Computed values

Task: estimate the HSE06 result for the calcium lanthanum phosphide CaLa2P (R-3m).
Answer: calculated band gap 0.00 eV

Q: What does MACE-MPA-0 (machine-learned potential) give for the (100) face of FePt2Ga intermetallic (I4/mmm) (7.8 Å slab)?
A: The surface energy is 1.51 J/m2.

Task: estimate the OFR2 result for FeCu2Pt2Pd4 (Imm2) (remark: doubtful: it includes the strain energy of another functional's geometry).
Answer: formation energy -0.11 eV/atom

Task: estimate the PET-OMat-S (machine-learned potential) result for Ti3MoRu2 intermetallic (P4/mmm).
Answer: bulk modulus 195 GPa

Q: What does r2SCAN give for the (110) surface of Fe4Pt5 (I4/mmm) (11.4 Å film)?
A: The surface energy is 2.31 J/m2.

Q: What does PBEsol give for RhAg8 intermetallic (I4/mmm)?
A: The lowest optical phonon at the zone centre (negative if imaginary) is 98.64 cm⁻¹.

Task: estimate the rMS-RPBEl result for Sn substituting for Ga in Ca2Cu3Ga2 (C2/m) (1 in 8) (remark: doubtful: it includes the strain energy of another functional's geometry).
Answer: substitution energy 0.08 eV

Q: What does PBEsol+D3(BJ) give for an In_{Ga} center in GaAl5 intermetallic (P-6m2) (site fraction 1/4)?
A: The density of states within about 0.4 eV of the Fermi level is 0.385 states/eV per atom.

Q: What does HSE06 give for a neutral He interstitial in YRuGa5 (P4/mmm) (28-atom cell)?
A: The density of states within about 0.4 eV of the Fermi level is 0.274 states/eV per atom.

Task: estimate the PBEsol result for a Pt_{Tl} center in BiTlSSe (R3m) (site fraction 1/7).
Answer: substitution energy 1.79 eV

Q: What does SCAN give for Mn2CoAl intermetallic (F-43m)?
A: The largest spin moment on one atom is 3.583 μB.

Task: estimate the HSE06 result for Ge substituting for As (site 1 of 2) in In2Ga2PAs3 (C2) (1 in 12) (remark: doubtful: the k-mesh, or the interpolation on it, may be too coarse).
Answer: calculated widest gap near the Fermi level 0.879 eV

Q: What does r2SCAN give for Al4PAs2Sb (I-42m)?
A: The calculated widest gap near the Fermi level is 1.525 eV and the calculated gap between filled and empty levels is 1.525 eV.

Q: What does HSE06 give for the hafnium niobium carbide Hf2NbC3 (P-3m1)?
A: The density of states within about 0.2 eV of the Fermi level is 0.205 states/eV per atom.

Task: estimate the r2SCAN result for RhCo intermetallic (I41/amd).
Answer: calculated band gap 0.00 eV

Task: estimate the SCAN+rVV10 result for Ga substituting for B in Nb3B2 (P4/mbm) (1 in 12) (remark: doubtful: it includes the strain energy of another functional's geometry).
Answer: substitution energy 1.51 eV